Calculated properties

Within the Bethe-Salpeter equation (on r2SCAN's bands), Ca2(CN2)Te in C2/m (gap: G0W0) is found to have a binding energy of the lowest singlet exciton by the Bethe-Salpeter equation of 0.410 eV and a height of the lowest singlet exciton above the lowest triplet of 40.1 meV.
Ba2La6O11 in P-3m1 was studied in r2SCAN+rVV10, where its density equals 6.50 g/cm³, its energy above competing phases equals 20 meV/atom and its cohesive energy equals 6.75 eV/atom.